DFT results

Q: What does DFT-HSE06 give for ZnCoPd6 intermetallic (P-3m1, no. 164) (SL with (m, n) = (2, 2)) (remark: doubtful: it includes the strain energy of another functional's geometry)?
A: The formation energy is -0.29 eV/atom.

Task: estimate the SevenNet-l3i5 (machine-learned potential) result for HfMn4Zn intermetallic (F-43m, no. 216).
Answer: formation energy -0.11 eV/atom

Q: What does DFT-PBEsol give for ordered YIn0.5Ga0.5CO (P3m1, no. 156) (SL with (m, n) = (2, 2))?
A: The formation energy is -1.29 eV/atom.

Task: estimate the optPBE-vdW result for NbScCN (P-3m1, no. 164) (SL with (m, n) = (4, 4)) (remark: doubtful: it includes the strain energy of another functional's geometry).
Answer: formation energy -1.21 eV/atom

Q: What does DFT-r2SCAN give for the strontium lithium oxide SrLi2O2 (I41/amd, no. 141)?
A: The formation energy is -2.23 eV/atom.

Q: What does DFT-r2SCAN give for SrCaMg4In2O2 (P4/mmm) (1 + 1 superlattice)?
A: The formation energy is -1.15 eV/atom.

Task: estimate the PET-OMat-S (machine-learned potential) result for ordered Ta0.5Nb0.5MnNi2 (P4/nmm, no. 129) (SL with (m, n) = (2, 2)).
Answer: formation energy -0.18 eV/atom

Q: What does DFT-HSE06 give for Ta3FeNi intermetallic (Cmme, no. 67) (SL with (m, n) = (2, 2)) (remark: doubtful: it includes the strain energy of another functional's geometry)?
A: The formation energy is -0.02 eV/atom.

Q: What does DFT-r2SCAN give for SrCaAu2Bi2 (P3m1) (1 + 1 superlattice)?
A: The formation energy is -0.80 eV/atom.

Task: estimate the DFT-PBEsol result for TiCrMn (I4mm).
Answer: formation energy -0.16 eV/atom

Task: estimate the DFT-r2SCAN result for Mg2TaPd3 intermetallic (P4/mmm, no. 123).
Answer: formation energy -0.54 eV/atom

Q: What does DFT-HSE06 give for Ta4ReWMnCr (Pmm2) (3 + 3 superlattice)?
A: The formation energy is 0.05 eV/atom.